{"formula": "InAlAs2(110) covered by Au", "xc": "r2SCAN with HSE06 band edges", "remark": "this method failed a lab check: a barrier's change between two contacts on one III–V crystal; this method failed a lab check: a barrier's change between two nitrides or other such compounds on Si or Ge", "electron barrier [eV]": 0.734, "hole barrier [eV]": 0.626}
{"formula": "Fm-3m GeTe(110) on R-3m NaYS2(10-14)", "xc": "r2SCAN+rVV10 with HSE06 band edges", "valence offset (film less substrate) [eV]": 1.82, "conduction offset (film less substrate) [eV]": -1.08}
{"formula": "ZrIr3(110)/Hf2Te(001) interface", "xc": "r2SCAN+rVV10", "work of separation [J/m²]": 3.33, "shortest distance across [Å]": 2.54, "contact potential [eV]": 1.28}
{"formula": "InGaP2(112) [zincblende (110)]/BaSrTi2O6(100) [perovskite (110)] interface", "xc": "r2SCAN+rVV10", "work of separation [J/m²]": 1.12, "shortest distance across [Å]": 1.96, "interface dipole [eV]": 1.54}
{"formula": "Nb2B3(010)/Ba2NF(0001) interface", "xc": "r2SCAN+rVV10", "shortest distance across [Å]": 2.10, "interface dipole [eV]": 1.86}
{"formula": "Na3OCl(100)/Si2CN4(100) interface", "xc": "r2SCAN+rVV10", "work of separation [J/m²]": 2.25, "shortest distance across [Å]": 1.61, "interface dipole [eV]": -1.98}
{"formula": "rhombohedral CuAlO2(01-12) covered by Cs2Se3(010)", "xc": "r2SCAN+rVV10 with HSE06 band edges", "valence offset (film less substrate) [eV]": -0.115, "conduction offset (film less substrate) [eV]": -1.97}
{"formula": "BiSe2(100) covered by ZnSnAs2(110)", "xc": "r2SCAN+rVV10 with HSE06 band edges", "valence offset (film less substrate) [eV]": 0.166, "conduction offset (film less substrate) [eV]": -0.135}